O'3-NaNiO2 (C2/m), (100) surface, 5.0 Å film by PBEsol → ionization potential 6.5 eV
SrRuGe₃ (I4mm) by vdW-DF-cx → electronic density of states near the Fermi level (within about 0.2 eV) 0.566 states/eV per atom
Ta5WRu4 (P4/mmm) by mBEEF → electronic density of states near the Fermi level (within about 0.2 eV) 1.004 states/eV per atom
TaNbW₂ (110) (Fm3̄m), film thickness 9.1 Å by HSE06 (remark: doubtful: it includes the strain energy of another functional's geometry) → specific surface energy 3.1 J m-2
SrCa₃Ge₂ (110) (Pmc2₁), film thickness 4.3 Å by r2SCAN+rVV10 → specific surface energy 0.9 J m-2
LaScZn₂ (110) (P4/mmm), film thickness 9.7 Å by AM05 (remark: doubtful) → electronic density of states near the Fermi level (within about 0.2 eV) 1.130 states/eV per atom
Ti₂Ni₉Sb (P4/mmm), lead atom occupying an antimony lattice site, on 1 of 4 sublattice sites by HSE06 → substitution energy 1.1 eV
Ti₇WSn₂C₄P₂ (Aem2), far configuration by rev-vdW-DF2 → electronic density of states near the Fermi level (within about 0.4 eV) 0.445 states/eV per atom
RbCuCl₃ (C2/c) by LDA → highest spin magnetic moment among all atomic sites 0.466 Bohr magnetons
MgMoPt₆ (P4/mmm), neutral magnesium-on-platinum antisite (next to 4 Mo and 8 Pt), 32-atom simulation cell, with respect to the elemental phases by SCAN (remark: doubtful: it includes the strain energy of another functional's geometry) → energy of formation -0.6 eV
Ba₂N₆BrCl (Pm) by MACE-MPA-0 (machine-learned potential) → volume per atom 21 Å^3/atom
Zr₃FeCo₂Ga₃ (P6̄2m) by MACE-MPA-0 (machine-learned potential) → K_0 137 GPa
TiNiSi₄ (C2/m), neutral titanium-on-nickel antisite, 36-atom simulation cell, with respect to the elemental phases by HSE06 (remark: doubtful: it includes the strain energy of another functional's geometry) → energy of formation 2.1 eV
ScPt₄Al₃ (112̄0) (R3̄m), film thickness 4.3 Å by PBEsol (remark: doubtful) → electronic density of states near the Fermi level (within about 0.2 eV) 0.611 states/eV per atom
Lu₄Zr₃TiO₁₄ (R3̄m) by optB88-vdW (remark: doubtful: it includes the strain energy of another functional's geometry) → energy relative to the composition-weighted average of Lu₂Ti₂O₇ and Lu₂Zr₂O₇ in their Fd3̄m forms 2.617 meV per atom
HfTa₂MoC₃ (Cm) by HSE12s → electronic density of states near the Fermi level (within about 0.4 eV) 0.177 states/eV per atom
Cu₄Sn₃SiP₈ (C2) by PET-MAD-S 1.6 (machine-learned potential) → Debye temperature from elastic constants 271.4 K
MgTi₂Pd₄Zn (R3̄m), neutral palladium-on-magnesium antisite, 32-atom simulation cell, with respect to the elemental phases by HSE06 (remark: doubtful: it includes the strain energy of another functional's geometry) → energy of formation 0.2 eV
Sr₂H₃NO₆ (P6̄2m), calcium atom occupying a strontium lattice site, on 1 of 4 sublattice sites by r2SCAN → unit-cell parameter a 6.536 Å, c-axis lattice parameter 3.499 Å, average of the 15 shortest interatomic distances from the doping site 2.667 Å, relative variation of the volume per atom -3.385 %
alpha-P₃N₅ (C2/c), silicon atom occupying a nitrogen lattice site (site 3 of 3), on 1 of 30 sublattice sites by r2SCAN → total spin moment m_s of the cell 1 Bohr magnetons, highest spin magnetic moment among all atomic sites 0.274 Bohr magnetons
CaScPt2Al (I-4m2), neutral Ca-on-Sc antisite, 45-atom cell by LDA → electronic density of states near the Fermi level (within about 0.4 eV) 0.564 states/eV per atom
Li₂Ba₂ZrS₅ (010) (C2/m), film thickness 6.0 Å by HISS+SOC → theoretical smallest direct gap 1.695 eV
La₄N₂O (112̄0) (R3̄m), film thickness 7.2 Å by PBEsol → work function Φ 2.6 eV
LaZn2GaAl, (100) film, about 10 Å thick ({100} on the underlying tetragonal axes), with In for the outermost Al by PBEsol → theoretical E_gap 0.0 eV